bare, unpassivated (001) surface of the C54 polymorph of TiSi₂, surface Ti atom (bonded to H and 8 Si, and to C and In of the adsorbate; level with the adsorbate-free surface's top heavy atom) beside reacted InMe3 (split into C2H6In (on Si and Ti) and CH3 (on Si)), at a coverage of 0.64/nm²; r²SCAN+rVV10 (remark: the thin slab distorts; the surface is metastable, as it has a lower form; other products may be lower); bond length Ti-H: 2.12 Å; shortest bond length Ti-Si: 2.57 Å; longest bond length Ti-Si: 3.07 Å; bond length Ti-C (to the adsorbate): 2.46 Å; bond length Ti-In (to the adsorbate): 2.97 Å